Computed values

According to hybrid DFT (HSE06), a vacant Ge site near the interface between a SiO2 layer and the underlying Si0.75Ge0.25(110) held at the in-plane lattice constant of Si (2.8 Å into the Si0.75Ge0.25 from interface 1, at a site bonded to 4 Si) (remark: one site in one model; includes a wider rearrangement of the stack; not converged with the cell's size; this method missed its lab check; includes rebonding) has a vertical level above valence band of Si0.75Ge0.25 (charge 0 to -1) of 0.93 eV, a relaxation energy after the vertical transition (charge 0 to -1) of 0.28 eV, a vertical level above valence band of Si0.75Ge0.25 (charge -1 to 0) of 0.03 eV, a relaxation energy after the vertical transition (charge -1 to 0) of 0.61 eV and a mass-weighted displacement ΔQ between the charge states (0/-1) of 19.4 amu^½ Å.